First-principles data

Q: What does r2SCAN give for the (001) surface of PrY3S6 (P21/m) (ending in S over YS)?
A: The Δz of surface S (positive away from the slab center) is 0.11 Å.

Q: What does r2SCAN give for a neutral vacant Al site (Va_Al) in monoclinic Fe₄Al₁₃ (2a position, fractional coordinates 0, 0, 0, aluminum-rich environment)?
A: The E_form is 1.1 eV.

Task: estimate the HSE06 result for the (211) surface of Ag3Sn2Ge3P6 (I-43m) (ending in Ag over Ge2P2, from the bulk band edges).
Answer: E_vac − E_CBM 3.9 eV

Task: estimate the r²SCAN with HSE06 band edges result for substitutional Li on the Hg site (Li_Hg) in tetragonal Mg₂HgZnS₄ (I4̄2m, no. 121) (remark: further charges may be stable).
Answer: emission linewidth at room temperature for electron capture by the 0 charge state 0.49 eV

Q: What does DD-RSH-CAM give for substitutional Al on the Mg site (Al_Mg) in monoclinic Mg₂HgTe₃ (Cc, no. 9) (4a (0, 0.08, 0))?
A: The (−/+) CTL above the VBM is 2.33 eV and the (−/+) CTL below the CBM is 0.23 eV.

Task: estimate the r2SCAN result for monoclinic SrCaLaBiO₆(010) surface (Pc, no. 7) (outermost layer O, subsurface O and SrO, from the bulk band edges).
Answer: ionization potential (IP) 6.2 eV

Q: What does r2SCAN give for orthorhombic Rb₃Au₇(010) surface (Cmmm, no. 65) (outermost layer a half layer of Au, subsurface Rb)?
A: The mean in-plane tensile surface stress is 0.7 N/m.

Task: estimate the r²SCAN+rVV10 result for monoclinic CdInI₃ (C2/m, no. 12).
Answer: enthalpy of formation -0.6 eV atom⁻¹

Q: What does r²SCAN with HSE06 band edges give for a Ga-on-Cu antisite (Ga_Cu) in monoclinic CuGaTeS (Cc, no. 9) (optimal growth conditions for forming the defect) (remark: further charges may be stable)?
A: The defect formation energy at the valence band maximum (q = +2) is -0.13 eV, the defect formation energy at the valence band maximum (q = 0) is 1.79 eV, the defect formation energy at the valence band maximum (q = -1) is 3.57 eV and the defect formation energy at the valence band maximum (q = -2) is 5.24 eV.

Q: What does r²SCAN+rVV10 give for the (110) surface of K(NH3)2NH2 (C2221) (ending in H over H and NH3)?
A: The E_surf is 0.2 J m⁻².

Task: estimate the HSE06 result for substitutional Sc on the Hf site (Sc_Hf) in 1T-HfSe₂ (P3̄m1, no. 164).
Answer: (−/0) CTL above the VBM 0.01 eV and (−/0) CTL below the CBM 1.16 eV

Q: What does r2SCAN give for orthorhombic MgMn₂Se₃(010) surface (Immm, no. 71) (outermost layer MgMn₂Se₃, subsurface MgMn₂Se₃)?
A: The calculated surface band gap is 1.69 eV.